[r²SCAN-D4//ωB97X-D3(BJ)] gas-phase dissociative electron attachment e⁻ + Hf(MeCp)(NMe2) → Hf(MeCp)⁻ + NMe2 (remark: not checked against measurements; a ground state's spin is unsure): thermochemical threshold at 0 K = 3.23 eV
[B2GP-PLYP-D3(BJ)//ωB97X-D3(BJ)] SiF2⁺ + OH + 2e⁻ channel in electron ionization of gas-phase SiF2(OH) (remark: not checked against measurements): thermochemical threshold at 0 K = 14.07 eV